Simulation summary

An O atom (bonded to 2 In and 1 Zn at 1.90 to 2.21 Å) in non-crystalline In–Ga–Zn oxide with [In]:[Ga]:[Zn] = 1:1:2 (defect-free, melt-quenched sample 1) was studied in r2SCAN meta-GGA (remark: such values missed their lab check; a learned potential made the glass), where its ¹⁷O NMR quadrupolar coupling parameter C_Q equals 4.20 MHz and its quadrupolar asymmetry equals 0.37. the gas-phase reaction HfI4 + NH3 → HfI3(NH2) + HI was studied in ωB97M-V//PBE0-D3(BJ) (remark: not checked against measurements), where its enthalpy change of the reaction at 298 K equals 52.9 kJ mol⁻¹, its reaction free energy at 298 K and 1 bar equals 39 kJ mol⁻¹, its reaction free energy at 500 K and 1 bar equals 28 kJ mol⁻¹ and its reaction free energy at 700 K and 1 bar equals 16 kJ mol⁻¹. Be on Si's site in 4H-SiC (space group P63mc) (on the hexagonal site of Si, net spin 1 μB at charge -1 and 0 μB at charge -2) was studied in DD-r2SCAN (remark: such values missed their lab check), where its emission FWHM at 0 K for electron capture in charge state -1 equals 0.54 eV. Within rev-vdW-DF2, solid Si3O2Cl8 (SMILES Cl[Si](Cl)(Cl)O[Si](Cl)(Cl)O[Si](Cl)(Cl)Cl) (molecular crystal, orthorhombic, sp. gr. Pnma, 4 f.u. per unit cell) (remark: this method missed its lab check on differences between like compounds) is found to have a zero-point energy contribution to the sublimation enthalpy of -1.9 kJ mol⁻¹. the H-transfer step from adsorbed CHNH2 to the Ru(10-11) surface, CHNH2* → CHNH* + H* was studied in RPBE//rev-vdW-DF2, where its energy barrier for the surface reaction from the adsorbed initial state equals 0.82 eV. the surface reaction IrCl(CO)3(ads) + Zn(ads) → Ir(CO)3(ads) + ZnCl(ads) on Ir(111) was studied in RPBE//rev-vdW-DF2 (remark: a lower minimum lies just before the saddle; the top lies below the separated reactants or products), where its Ea relative to separately adsorbed reactants equals -0.20 eV. Within B3LYP-D4/C-PCM, the second transition state in the aqueous cleavage of the Si-Ge bond of Si(OSiH3)2(GeH3)-GeH3 (a cluster model of SiGe under its native oxide) by F⁻ (3 further explicit waters, etchant at 1 mol/L, associative path; at this point: Si-Ge breaks) is found to have a Si(central)–Ge(leaving) bond length of 3.026 Å and a magnitude of the imaginary wavenumber of 69 cm-1. Within r2SCAN with half a core hole, an O atom (neighbours Ga at 1.93 Å (which has 4 O), Zn at 2.00 Å (4 O), Zn at 2.00 Å (4 O), In at 2.51 Å (5 O); 2.87 Å from the defect) at an O vacancy (charge +2; the missing O was bonded to 1 In and 2 Zn; nearest metals In at 2.3 Å, Zn at 2.6 Å, Zn at 2.9 Å, Zn at 2.9 Å and Zn at 3.1 Å) in non-crystalline In–Ga–Zn oxide with [In]:[Ga]:[Zn] = 1:3:6 (convolved with a 1 eV broadening function, energies calibrated on the observed peak of ZnO) (remark: not checked against measurements; a learned potential made the glass) is found to have an absorption cross-section at the only O K-edge peak of 1.47 Mb. a layer of atomically adsorbed nitrogen on the (010) face of NiSi terminated by Ni and Si (indexed with b < a < c) (1.16 nm² of surface per periodic cell) was studied in RPBE//rev-vdW-DF2 (remark: not checked against measurements; the surface itself rearranges; the program warned about an electronic state), where its integral formation energy per adsorbate at 15.6 nm⁻², referred to gaseous N2 equals 0.19 eV. Within r2SCAN+rVV10, Co_3 on clean InP(110) (lowest energy found, reactions with the surface allowed) (remark: this method missed its lab check; an atom lies within the surface; it reacts with the surface, and a lower structure may well be missing; the reference is hcp Co, though this method puts fcc lower) is found to have an excess energy per atom relative to the bulk metal of 1.07 eV. Within transition-state theory on r2SCAN+rVV10 (no better than guessing on published processes), the initial uptake of bis(ethylcyclopentadienyl)ruthenium after the inhibitor thiophene (100 Pa; a layer with a one-molecule gap in each cell wherever it stays) on bare Ru(0001) versus methylated amorphous SiO2 (a model of SiOCH), with 2.8 Si-CH3 and 1.4 OH per nm² (precursor at 10 Pa) (remark: this method missed its lab check on sticking probabilities; first steps on ideal surfaces, not a film's selectivity; one patch of a glass that a learned potential made; the limits are for a further step that takes 1 s or no time; the slab may have a lower form; this approach missed its lab check on selectivity; uptake on Ru(0001) may be too high; uptake on SiOCH may be too high) is found to have a lower limit of log_10[R_uptake(Ru(0001))/R_uptake(SiOCH)] at 150 °C of 18.8 and an upper limit of log10(R_Ru(0001)/R_SiOCH) for uptake at 150 °C of 22.8. A bismuth–nitrogen defect pair (Bi_{Si}–N_{Si}) in diamond cubic Si (charge 0, atom: Si with 1 N at 1.84 Å and 3 Si at 2.34 to 2.44 Å, 1.8 Å from the defect) was studied in r2SCAN ΔSCF (remark: such values missed their lab check; one k-point can split like atoms by about 0.3 eV; the frozen core may make Si's shifts 10 to 20% too large), where its Si 2p core-level shift (CLS) referenced to the ideal bulk crystal equals 0.95 eV, its initial-state component of the silicon 2p XPS chemical shift, referenced to the defect-free host equals 0.88 eV and its final-state relaxation contribution to the Si 2p BE shift from the perfect-lattice value equals 0.07 eV. Within transition-state theory on optB88-vdW//r2SCAN+rVV10, the reaction C2H3O2* + H2O → AcOH + OH* at a full inhibitor layer of acetic acid (bound by AcOH + OH* → C2H3O2* + H2O; 5.4 per nm²) on OH-terminated amorphous Al2O3 (7.2 OH nm⁻²) (supercell area 1.11 nm², p_gas = 10 Pa) (remark: r2SCAN+rVV10 missed its lab check on layers' densities and losses; one patch of a glass that a learned potential made; the slab has a lower form; with estimated vibrations) is found to have an Arrhenius desorption energy E_des of the gaseous product, T = 250 °C of 0.65 eV and a 250 °C desorption rate constant of the gaseous product, as log10(k/s⁻¹) of 12.8. Within LAK on r2SCAN geometries, a Zn atom (bonded to 4 O; 2.19 Å from the defect) at an O vacancy holding one H (charge +1; as H on metal; the missing O was bonded to 2 Ga and 1 Zn; nearest metals Ga at 1.8 Å, Zn at 2.2 Å, Ga at 2.8 Å, Ga at 3.1 Å and Ga at 3.3 Å) in amorphous Ga-Zn-O with Ga:Zn = 2:1 (remark: such values missed their lab check; a learned potential made the glass) is found to have a QCC C_Q for Zn-67 of -27.7 MHz. An O atom (bonded to 2 In and 1 Ga; 1.90 Å from the defect) at an O vacancy (charge +2; the missing O was bonded to 2 In, 1 Ga and 1 Zn; nearest metals Ga at 2.1 Å, In at 2.3 Å, Zn at 2.5 Å, In at 2.7 Å and Ga at 3.6 Å) in non-crystalline In–Ga–Zn oxide with [In]:[Ga]:[Zn] = 1:3:2 was studied in LAK on r2SCAN geometries (remark: such values missed their lab check; a learned potential made the glass; includes a lasting rearrangement of the glass), where its ¹⁷O NMR quadrupolar coupling parameter C_Q equals 4.61 MHz. Within r2SCAN-D4//ωB97X-D3(BJ), gaseous SnF4(CO) (name: carbonyltetrafluorotin) (remark: not checked against measurements) is found to have an IP_vert of 13.16 eV, an EA_vert of 0.96 eV, an adiabatic electron affinity EA_ad (anion fragments into a weakly bound complex) of 2.39 eV and an anion vertical detachment energy (anion consists of loosely bound fragments) of 4.00 eV. the gas-phase electron-impact dissociative ionization PtOF2 + e⁻ → O⁺ + PtF2 + 2e⁻ was studied in r2SCAN-D4//ωB97X-D3(BJ) (remark: not checked against measurements), where its thermodynamic energy threshold E_thr at 0 K equals 16.57 eV. Within rev-vdW-DF2, solid Zr(C8H16NO)4 (C8H16NO has SMILES CC(C)N=C([O-])C(C)(C)C) (molecular crystal, space group Cc, 2 formula units per primitive cell) (remark: this method missed its lab check on differences between like compounds) is found to have a zero-point energy contribution to the sublimation enthalpy of -3.1 kJ mol⁻¹. The reaction C=C + H2O → C(OH)-CH of one molecule with one C=C bond in hydrogenated amorphous carbon (a-C:H) with 36% H (modelled as C96H54) (at one 1.34 Å bond picked as typical, with the attacked C bonded to 1 H and 2 C, and the double bond's other C to 1 H and 2 C at angles of 119° and 121° to the bond) was studied in PBE0-D3(BJ) on r2SCAN+rVV10 geometries (remark: barely checked against measurements; the glass is a bond-switching model; probably about 0.2 eV too low, to judge by coupled cluster on molecules), where its relative TS energy ΔETS (w.r.t. the gas-phase reactant and guest-free glass) equals 2.82 eV and its activation energy Ea from the lowest-energy pre-reaction state at the bond equals 2.71 eV. gaseous Al(N(CH3)2)2(MeCp) (N2 bath gas at 100 Pa, reactant at 10 Pa) was studied in unimolecular rate theory on ωB97M(2)//PBE0-D3(BJ) (remark: the same calculation in ωB97M-V missed its lab check on main-group rates), where its upper bound on the total one-step unimolecular decomposition rate constant, as log10(k/s⁻¹), at 100 °C equals -12.3, its upper bound on the total one-step unimolecular decomposition rate constant, as log10(k/s⁻¹), at 200 °C equals -6.2, its upper bound on the total one-step unimolecular decomposition rate constant, as log10(k/s⁻¹), at 300 °C equals -1.9, its upper bound on the total one-step unimolecular decomposition rate constant, as log10(k/s⁻¹), at 400 °C equals 0.6 and its temperature at which the upper bound on the total single-step unimolecular decomposition rate constant reaches 0.01 s⁻¹ equals 295 °C. Within B3LYP-D4/C-PCM, the transition state in the aqueous cleavage of the Zn-O bond of Zn(OH)(H2O)2-OIn(OH)2(H2O) (a cluster model of an oxide of In, Ga, Zn or Sn, such as IGZO or ITO) by water (3 further explicit waters, in pure water, hydrolysis; at this point: Zn-O breaks) is found to have a Zn(central)–O(leaving) bond length of 2.934 Å and a magnitude of the imaginary wavenumber of 97 cm-1. Substitutional cobalt in Ta (space group P42/mnm, #136) (most stable of the symmetry-inequivalent sites) was studied in optB86b-vdW on r2SCAN geometries, where its magnetic moment on the Co atom equals 0.0 μ_B. Within r2SCAN+rVV10, the etch step *Al + *NH2 + HF(g) → *Al-F + NH3(g) (HF turning NH2 into NH3) on AlN(10-10), with one NH2 on each top Al and one H on each top N (0.93 nm² cell) (remark: the saddle covers only a later part of the step; charges from the smooth valence density) is found to have a Bader charge of the reacting Al atom at the transition state of 2.43 e, a Bader charge of the reacting N atom at the transition state of -1.52 e, a Bader charge of the reacting F atom at the transition state of -0.85 e and a Bader charge of the reacting H atom at the transition state of 0.53 e. Within optB88-vdW//rev-vdW-DF2, the surface reaction Ni(CO)4_ads → Ni(CO)3_ads + CO_ads at the Al/Ni-terminated (110) surface of NiAl (remark: the same calculation in rev-vdW-DF2 missed its lab check) is found to have an energy barrier for the surface reaction from the adsorbed initial state of 0.21 eV and a TS energy vs. gas-phase reactant of -0.36 eV.